Computed values

r2SCAN+rVV10 predicts that orthorhombic La₂TiO₅(100) with a tetragonal dimolybdenum boride (001) overlayer has a shortest distance across of 2.03 Å and an interface dipole of 2.36 eV. r2SCAN+rVV10 gives cubic yttrium phosphide (100) with a cubic titanium nitride (100) overlayer a work of separation of 0.92 J/m², a shortest distance across of 2.85 Å and a contact potential of -1.19 eV. r2SCAN+rVV10 with HSE06 band edges gives orthorhombic aluminum tetraoxycarbide (010) with a tetragonal tungsten disilicide (101) overlayer (remark: this method failed a lab check: a barrier's change between two metals on one substrate) an electron barrier of 1.60 eV and a hole barrier of 3.61 eV. r2SCAN+rVV10 with HSE06 band edges gives HfSeS on InSe (remark: this method failed a lab check: barrier for holes) a hole barrier from the lower sheet into the upper of -0.344 eV. r2SCAN+rVV10 with HSE06 band edges predicts that the hexagonal gallium nitride (0001)A/ε-GaSe(0001) heterojunction has a valence offset (film less substrate) of -2.27 eV and a conduction offset (film less substrate) of -0.85 eV. r2SCAN+rVV10 with HSE06 band edges predicts that the cubic copper(I) chloride (110)/tetragonal zinc germanium phosphide (110) heterojunction (remark: this method missed its lab check) has a valence offset (film less substrate) of -0.27 eV and a conduction offset (film less substrate) of 0.22 eV. HSE06+SOC gives the junction between Al₀.₄₃₇₅Ga₀.₅₆₂₅N and Al₀.₈₁₂₅Ga₀.₁₈₇₅N, pseudomorphic on AlN(0001) an electron barrier from the first layer into the second of 0.523 eV, a computed first layer's gap of 4.265 eV and a computed second layer's gap of 5.180 eV. r2SCAN+rVV10 predicts that tetragonal tin monoxide (001) with a cubic gallium phosphide (100) overlayer has a work of separation of 0.66 J/m², a shortest distance across of 2.85 Å and an interface dipole of 1.01 eV.